Au2 Cd1 Zr3 (P4/mmm, tetragonal) by PET-OMat-S (machine-learned potential) => formation energy -0.38 eV/atom
RbS3Br (R3m) by MACE-MPA-0 (machine-learned potential) => atomic volume 35.1 Å³/atom
Ga1 In4 Sb5 (Imm2, orthorhombic), +2.4% biaxial strain in the (001) plane, other dimensions held by PET-OMAD-S (machine-learned potential) => strain energy Es 10.79 meV atom⁻¹, average in-plane stress (σxx + σyy)/2 (tensile > 0) 2.089 GPa
Ga6 S1 Se5 (P3m1, trigonal) by r2SCAN => CBM effective mass 0.18 mₑ
Mo1 Pt1 Ru1 W1 (Ama2, orthorhombic) by HSEsol+SOC => computed bandgap energy 0.00 eV
Al1 Ga3 P2 Sb2 (P3m1, trigonal) by r2SCAN => atomic volume 24.6 Å³/atom
Sn2O3 (tin sesquioxide) (P21/c, monoclinic) by r2SCAN => ⟨dNN⟩ (Sn site, 6-fold coordination) 2.362 angstrom
Pt1 Ta5 (Cmmm, orthorhombic) by r2SCAN => electronic DOS in a window of about ±0.4 eV centered on the Fermi energy 0.772 states/eV per atom, highest zone-center phonon frequency of the computed cell 185.8 cm-1
Al1 N7 Sc6 (Immm, orthorhombic) by PBEsol (remark: without LO-TO splitting) => highest-frequency Γ mode without LO–TO splitting 688 cm-1
MgTe (magnesium telluride) (R3m, rhombohedral), at 2 GPa by PBEsol => lowest Γ-point phonon frequency excluding acoustic modes (imaginary reported as negative) 28.51 cm-1, average lattice thermal conductivity at 300 K 4.418 W m-1 K-1, phonon thermal conductivity perpendicular to the c-axis at 300 K 4.516 W m-1 K-1, κph ∥ c at 300 K 4.222 W m-1 K-1, Tr(κL)/3 at 300 K with zero isotopic mass variance 4.523 W m-1 K-1
Mn1 Ni10 Pd1 (C2/m, monoclinic) by MACE-MPA-0 (machine-learned potential) => isotropic shear modulus μ (Hill approximation) 89.10 GPa, Hill-averaged Young's modulus 232.1 GPa, Poisson's ratio from the Hill-averaged bulk and shear moduli 0.302, longitudinal sound velocity vl (polycrystalline) 5.912 km s⁻¹, transverse acoustic velocity vT in polycrystalline form 3.147 km s⁻¹, θD from the mean sound velocity 463.6 K
Au3 Ba2 Ga1 (Pmm2, orthorhombic) by OFR2 => formation energy -0.71 eV/atom